Q: What does r²SCAN give for GaIn4As5 (space group Imm2, #44)?
A: The D_calc is 5.501 g/cm³, the average distance from each atom to its closest neighbor is 2.569 Å, the unit cell dimension a is 4.252 Å, the cell length b is 21.30 Å, the lattice constant c is 6.025 Å and the average bond length from As to its 4 closest atoms is 2.609 Å.

Task: estimate the r²SCAN result for CuIn2AsSe2 (space group I-4m2) (-1.5% biaxial strain in the (001) plane).
Answer: lowest q = 0 optical phonon frequency ν_opt (minus sign if imaginary) 44.56 cm^-1

Q: What does MACE-MPA-0 (machine-learned potential) give for Ba2BiSbO2Te3 (space group Cm, #8)?
A: The formation enthalpy is -1.46 eV per atom.

Q: What does r²SCAN give for RbK2LaBr6 (space group R3, #146) (+1% equibiaxial strain in (0001))?
A: The atomic volume is 42.0 Å³ per atom.

Task: estimate the rVV10 result for STe2 (space group Fmmm, #69).
Answer: computed E_g 0.00 eV

Q: What does HSE06 give for MoB3 (space group R-3m, #166)?
A: The atomic volume is 9.0 Å³ per atom.

Q: What does PBEsol give for SrCaAu2Al2 (space group P-3m1)?
A: The bulk modulus is 59 GPa.

Task: estimate the HSE06 result for SrMg2H6 (space group P-31m) (-1.5% biaxial strain in the (11-20) plane).
Answer: computed minimum direct band gap 4.018 eV, strain energy 1.266 meV atom⁻¹ and avg. in-plane stress (+ = tension) -1.055 GPa